{"formula": "tetragonal Mg3Cd2Se5", "sg": "I-4m2", "xc": "HSE06 hybrid DFT", "min. optical phonon freq. at Γ (imag. as negative) [1/cm]": 41.17}
{"formula": "CsRbOsO4", "sg": "I-4", "xc": "r2SCAN meta-GGA", "formation energy [eV per atom]": -1.49}
{"formula": "tetragonal TaAu5", "sg": "P4/mmm", "xc": "HSE06 hybrid DFT", "computed band gap [eV]": 0.00}
{"formula": "rhombohedral Cd6SeTe5", "sg": "R3", "xc": "r2SCAN meta-GGA", "formation energy [eV per atom]": -0.59}
{"formula": "tetragonal HfPt8", "sg": "I4/mmm", "xc": "SevenNet-0 (machine-learned potential)", "cell volume per atom [Å³/atom]": 16.0}
{"formula": "CaPtP", "sg": "I41md", "xc": "MACE-MPA-0 (machine-learned potential)", "remark": "without LO-TO splitting", "highest phonon wavenumber at q = 0 (without LO–TO splitting) [1/cm]": 309}
{"formula": "tetragonal Ti3Mn2Fe", "sg": "P4/mmm", "xc": "optB88-vdW", "total magnetic moment per atom [Bohr magnetons per atom]": 0.15}
{"formula": "rhombohedral LaInO3", "sg": "R-3c", "xc": "DFT (PBEsol)", "highest Γ-point phonon frequency of the simulation cell [1/cm]": 628.1}
{"formula": "tetragonal In4PAsSb2", "sg": "I-42m", "xc": "DFT (PBEsol)", "cell volume per atom [Å³/atom]": 30.5}
{"formula": "CaAlGa2", "sg": "Cmcm", "xc": "SevenNet-0 (machine-learned potential)", "cell volume per atom [Å³/atom]": 20.4}
{"formula": "hexagonal Y3RhGa3Si2", "sg": "P-62m", "xc": "r2SCAN meta-GGA", "phonon resistivity ρ_ph perpendicular to c at room temperature [micro-ohm cm]": 38.92, "ρ_ph(300 K) along c [micro-ohm cm]": 30.99, "λ_ep": 0.257, "electron mean free path at room temperature [nm]": 10.28}
{"formula": "tetragonal Cs2PbCl4Br2", "sg": "I4/mmm", "xc": "r2SCAN+D3(BJ)", "computed minimum direct band gap [eV]": 1.465}
{"formula": "monoclinic Mn5W", "sg": "C2/m", "xc": "r2SCAN meta-GGA", "computed band gap [eV]": 0.00}
{"formula": "monoclinic Mg2Cd2TeS3", "sg": "Cm", "xc": "HSE06 hybrid DFT", "computed band gap [eV]": 1.84}
{"formula": "RbCu2AgTeSe", "sg": "Cm", "xc": "DFT (PBEsol)", "K_0 [GPa]": 16}
{"formula": "MgTl2Te4", "sg": "R-3m", "xc": "DFT-LDA", "remark": "doubtful: it includes the strain energy of another functional's geometry", "formation energy [eV per atom]": -0.23}
{"formula": "hexagonal Mg3HgO4", "sg": "P-6m2", "xc": "revTPSS", "remark": "doubtful: the gap is so narrow that the bands may be crossed or inverted", "computed band gap [eV]": 0.02}
{"formula": "cubic HfNiCuIn", "sg": "F-43m", "case": "-1% isotropic strain within the (001) plane", "xc": "DFT (PBEsol)", "min. optical phonon freq. at Γ (imag. as negative) [1/cm]": 132.6}
{"formula": "RbTaO3", "sg": "Pm-3m", "xc": "HSE06+BSE", "refractive index at 589 nm including excitonic effects": 2.436}
{"formula": "trigonal YSc3In2N6", "sg": "P3m1", "xc": "GW (G0W0 from HSE06)", "computed minimum direct band gap [eV]": 2.172}
{"formula": "SrWF6", "sg": "P312", "xc": "r2SCAN meta-GGA", "computed band gap [eV]": 0.00}
{"formula": "tetragonal In2AlGaSe4", "sg": "I-42m", "xc": "DFT (PBEsol)", "density of states N(E) averaged over approximately E_F ± 0.4 eV [states/eV per atom]": 0.124, "VRH shear modulus G [GPa]": 23.18, "E_VRH [GPa]": 56.76, "highest Γ-point phonon frequency of the simulation cell [1/cm]": 382.0, "mixing enthalpy with respect to I4/mcm InGaSe2 and I4/mcm InAlSe2 [meV per atom]": 0.830, "ν_H": 0.224}
{"formula": "trigonal PbHgS2", "sg": "P-3m1", "xc": "PET-OMAD-S (machine-learned potential)", "cell volume per atom [Å³/atom]": 23.2}
{"formula": "tetragonal Ti4Ir", "sg": "I4/m", "xc": "HSE06 hybrid DFT", "cell volume per atom [Å³/atom]": 15.9}
{"formula": "orthorhombic Sr2Mg2PdPtSi4", "sg": "C222", "case": "+0.75% isotropic strain within the (100) plane", "xc": "r2SCAN meta-GGA", "unit-cell parameter a [Å]": 5.988, "unit-cell parameter b [Å]": 10.89, "unit-cell parameter c [Å]": 6.059, "ρ [g/cm³]": 5.360, "average nearest-neighbour interatomic distance [Å]": 2.650, "d_min(Mg–first shell) [Å]": 2.607}
{"formula": "orthorhombic Mn2GeSe4", "sg": "Cmmm", "case": "using the Mn2SnSe4 cell parameters", "xc": "optB86b-vdW", "total magnetic moment per atom [Bohr magnetons per atom]": 0.00}
{"formula": "Sr2RuAlO6", "sg": "Fm-3m", "case": "+0.5% biaxial strain in the (001) plane", "xc": "DFT (PBEsol)", "remark": "not the ground state", "min. optical phonon freq. at Γ (imag. as negative) [1/cm]": -29.96}
{"formula": "SrZn2Ag3", "sg": "P6/mmm", "xc": "DFT (PBEsol)", "cell volume per atom [Å³/atom]": 19.7}
{"formula": "NbTa3", "sg": "Immm", "case": "at 8 GPa", "xc": "PET-OMAD-S (machine-learned potential)", "min. optical phonon freq. at Γ (imag. as negative) [1/cm]": 88.63}
{"formula": "rhombohedral Zr2ZnC", "sg": "R-3m", "xc": "DFT (PBEsol)", "formation energy [eV per atom]": -0.61}
{"formula": "trigonal Re4S5Se3", "sg": "P3m1", "xc": "DFT-LDA", "density of states N(E) averaged over approximately E_F ± 0.4 eV [states/eV per atom]": 0.951}
{"formula": "Rb2Li2ZrTe4", "sg": "C222", "xc": "r2SCAN meta-GGA", "hole conductivity effective mass (directional harmonic mean) [m_0]": 0.714}